First-principles data

Calculations on a neutral Ga-on-As antisite defect (next to 1 Al and 3 Ga) in AlAs$_{2}$Ga$_{3}$Sb$_{2}$ (P1) (32-atom cell, from the pure elements) with r2SCAN+D4 (remark: doubtful: it includes the strain energy of another functional's geometry) yield an E$_{f}$ of 2.00 eV.
With B3PW91, we obtain for a neutral vacancy on the Se sublattice (site 3 of 4) in ordered Hg$_{0.5}$Zn$_{0.5}$Se (P1) (32-atom cell) a calculated maximum gap around the Fermi energy of 1.925 eV and a calculated E$_{LUMO}$ − E$_{HOMO}$ of 1.925 eV.
Calculations on Br$_{6}$Ca$_{2}$Hg (C2/m) with r2SCAN+D3(BJ) yield a lattice parameter a of 14.47 Å, a lattice parameter b of 4.167 Å and a c-axis lattice parameter of 9.586 Å.
With r²SCAN, we obtain for a neutral vacancy on the In sublattice in Au$_{4}$InMgSc$_{2}$ (R-3m) (32-atom cell) an electronic DOS in a window of about ±0.4 eV centered on the Fermi energy of 0.476 states/eV per atom.
Calculations on the (100) surface plane of Ge$_{2}$ScY$_{2}$ (P4/mbm) (10.9 Å film) with vdW-DF3-opt1 yield a work function φ of 3.26 eV.
With SCAN, we obtain for Al5PSbAs3 (Cm) a hole effective mass (harmonic mean over directions) of 0.333 m₀.
With rMS-RPBEl, we obtain for NTi$_{3}$ (R-3c) an electronic DOS in a window of about ±0.4 eV centered on the Fermi energy of 0.747 states/eV per atom.
Calculations on the (001) surface plane of F$_{2}$HNa (Pnnm) (10.3 Å film) with HSE yield a distance between the top and bottom atomic planes of the slab of 8.679 Å and a minimum distance between any two atoms of 1.132 Å.
Calculations on a neutral La-on-Pt antisite defect (site 2 of 3) in AlLa$_{2}$Pt$_{4}$Zn$_{3}$ (P-4m2) (30-atom cell, from the pure elements) with HSE (remark: doubtful: it includes the strain energy of another functional's geometry) yield an E$_{f}$ of 2.54 eV.
With r²SCAN, we obtain for Sn substituting for Ga (site 4 of 4) in Ga4Al2BP7 (R3m) (1 in 16) a lattice parameter a of 3.797 Å, a c-axis lattice parameter of 65.00 Å, an average of the 4 shortest interatomic distances from the doping site of 2.478 Å and a volume change per atom of 0.911 %.
Calculations on a W-for-Al substitution in H-phase AlCTi$_{2}$ (1 in 8) with optB88-vdW (remark: doubtful: it includes the strain energy of another functional's geometry) yield a substitutional energy of 2.43 eV.
With GGA-PBEsol, we obtain for the (001) surface of YWN3 (Cmcm) (6.0 Å film) an IP of 6.37 eV.
With r²SCAN, we obtain for the (101) surface of RhPt4Al5 (P4/m) (11.3 Å film) an average nearest-neighbor distance of 2.500 Å, a distance between the top and bottom atomic planes of the slab of 10.55 Å and a minimum distance between any two atoms of 2.425 Å.
With r²SCAN, we obtain for the (010) surface plane of PtSr$_{2}$Zn (P2$_{1}$/m) (8.8 Å film) an electronic DOS in a window of about ±0.2 eV centered on the Fermi energy of 0.420 states/eV per atom.
With r²SCAN, we obtain for a Zr-for-Sc substitution (4-fold site) in CS$_{4}$Sc$_{8}$ (R-3m) (12.5% Zr) an electronic DOS in a window of about ±0.4 eV centered on the Fermi energy of 0.544 states/eV per atom.
Calculations on the (010) surface plane of MoNbW$_{4}$ (Amm2) (7.9 Å film) with HSE (remark: doubtful: it includes the strain energy of another functional's geometry) yield a γ$_{surf}$ of 4.06 J/m2.
Calculations on a neutral vacancy on the O sublattice in zircon-type HfO$_{4}$Si (36-atom cell, from the pure elements) with GGA-PBEsol yield an E$_{f}$ of 5.84 eV.
With GGA-PBEsol, we obtain for AgLa$_{2}$Sr (P4mm) an electronic DOS in a window of about ±0.4 eV centered on the Fermi energy of 1.169 states/eV per atom.
Calculations on SeTe$_{2}$ (R3m) with vdW-DF-C09 yield a m$_{e}$* of 0.11 m₀.
Calculations on the (100) surface plane of As$_{2}$BaMg$_{2}$ (I4/mmm) (4.3 Å film) with TASK yield an IP of 3.58 eV.
With SCAN, we obtain for a neutral Ge-on-Sn antisite defect in GeHfO$_{8}$Sn$_{2}$ (Immm) (24-atom cell, from the pure elements) (remark: doubtful: it includes the strain energy of another functional's geometry) an E$_{f}$ of 0.59 eV.
With r²SCAN, we obtain for AlCuRh$_{2}$ (P4/mmm) a lattice parameter a of 4.178 Å and a c-axis lattice parameter of 2.961 Å.
With HISS+SOC, we obtain for a (010) film of TlCdSb (about 10 Å thick, with Na for the outermost Tl) a calculated lowest direct band-gap energy E$_{dir}$ of 1.175 eV.
Calculations on a (100) film of B$_{2}$Ru (about 10 Å thick, with Fe for the outermost Ru) with HSE yield a calculated band gap E$_{g}$ of 0.00 eV.